Simulation summary

SrZnPF (space group P4/nmm) | HSE06 | complexity factor of the electrons in HSE06 1.7 | electron mass in HSE06, in the lightest direction 0.19 mₑ | electron mass in HSE06, in the heaviest direction 1.89 mₑ | least vertical distance from the electrons' band to the next, near its edge, in HSE06 0.57 eV | assured complexity factor of the electrons in HSE06 1.7 | assured density-of-states mass of the electrons in HSE06 0.39 mₑ
BaIn$_{2}$Te$_{4}$ (space group No. 66) | HSE06 | complexity factor of the electrons in HSE06 0.9 | electron mass in HSE06, in the lightest direction 0.26 mₑ | electron mass in HSE06, in the heaviest direction 0.31 mₑ | least vertical distance from the electrons' band to the next, near its edge, in HSE06 0.85 eV | assured complexity factor of the electrons in HSE06 0.9 | assured density-of-states mass of the electrons in HSE06 0.28 mₑ
K$_{2}$Zn$_{3}$O$_{4}$ (space group No. 15) | HSE06 | complexity factor of the electrons in HSE06 1 | electron mass in HSE06, in the lightest direction 0.34 mₑ | electron mass in HSE06, in the heaviest direction 0.37 mₑ | assured complexity factor of the electrons in HSE06 0.97 | assured density-of-states mass of the electrons in HSE06 0.35 mₑ | least vertical distance from the electrons' band to the next, near its edge, in HSE06, up to 5 eV 3.10 eV
ScNbNi2Sn2 (space group R3m) | HSE06 | complexity factor of the electrons in HSE06 6.2 | electron mass in HSE06, in the lightest direction 0.59 mₑ | electron mass in HSE06, in the heaviest direction 0.59 mₑ | least vertical distance from the electrons' band to the next, near its edge, in HSE06 0.97 eV | assured complexity factor of the electrons in HSE06 6.2 | assured density-of-states mass of the electrons in HSE06 1.99 mₑ
TlMoO$_{2}$(PO$_{4}$) (space group No. 70) | HSE06 | complexity factor of the electrons in HSE06 1 | electron mass in HSE06, in the lightest direction 2.60 mₑ | electron mass in HSE06, in the heaviest direction 7.60 mₑ | least vertical distance from the electrons' band to the next, near its edge, in HSE06 0.08 eV | assured complexity factor of the electrons in HSE06 1 | assured density-of-states mass of the electrons in HSE06 3.19 mₑ
ordered Mg$_{0.5}$Cd$_{0.5}$O (space group No. 166) | HSE06 | complexity factor of the electrons in HSE06 1 | electron mass in HSE06, in the lightest direction 0.25 mₑ | electron mass in HSE06, in the heaviest direction 0.28 mₑ | assured complexity factor of the electrons in HSE06 1 | assured density-of-states mass of the electrons in HSE06 0.26 mₑ | least vertical distance from the electrons' band to the next, near its edge, in HSE06, up to 5 eV 4.64 eV
PtSnSe (space group No. 198) | HSE06 | complexity factor of the electrons in HSE06 2.5 | electron mass in HSE06, in the lightest direction 1.38 mₑ | electron mass in HSE06, in the heaviest direction 1.38 mₑ | least vertical distance from the electrons' band to the next, near its edge, in HSE06 0.00 eV | assured complexity factor of the electrons in HSE06 2.5 | assured density-of-states mass of the electrons in HSE06 2.57 mₑ
Al$_{2}$Si$_{2}$O$_{7}$ (space group No. 15) | HSE06 | complexity factor of the electrons in HSE06 1 | electron mass in HSE06, in the lightest direction 0.44 mₑ | electron mass in HSE06, in the heaviest direction 0.44 mₑ | least vertical distance from the electrons' band to the next, near its edge, in HSE06 2.14 eV | assured complexity factor of the electrons in HSE06 1 | assured density-of-states mass of the electrons in HSE06 0.43 mₑ
wurtz-kesterite Ag$_{2}$ZnSiS$_{4}$ | HSE06 | complexity factor of the electrons in HSE06 1 | electron mass in HSE06, in the lightest direction 0.22 mₑ | electron mass in HSE06, in the heaviest direction 0.26 mₑ | least vertical distance from the electrons' band to the next, near its edge, in HSE06 1.07 eV | assured complexity factor of the electrons in HSE06 1 | assured density-of-states mass of the electrons in HSE06 0.23 mₑ
CuGa$_{2}$AsTe$_{2}$ (space group No. 119) | HSE06 | complexity factor of the electrons in HSE06 0.9 | electron mass in HSE06, in the lightest direction 0.08 mₑ | electron mass in HSE06, in the heaviest direction 0.09 mₑ | least vertical distance from the electrons' band to the next, near its edge, in HSE06 0.61 eV | assured complexity factor of the electrons in HSE06 0.9 | assured density-of-states mass of the electrons in HSE06 0.08 mₑ
CuGa$_{2}$AsSe$_{2}$ (space group No. 119) | HSE06 | complexity factor of the electrons in HSE06 0.9 | electron mass in HSE06, in the lightest direction 0.10 mₑ | electron mass in HSE06, in the heaviest direction 0.10 mₑ | least vertical distance from the electrons' band to the next, near its edge, in HSE06 1.52 eV | assured complexity factor of the electrons in HSE06 0.9 | assured density-of-states mass of the electrons in HSE06 0.09 mₑ
ZnIn2GeAs4 (space group I-42m) | HSE06 | complexity factor of the electrons in HSE06 0.9 | electron mass in HSE06, in the lightest direction 0.05 mₑ | electron mass in HSE06, in the heaviest direction 0.05 mₑ | least vertical distance from the electrons' band to the next, near its edge, in HSE06 1.27 eV | assured complexity factor of the electrons in HSE06 0.9 | assured density-of-states mass of the electrons in HSE06 0.04 mₑ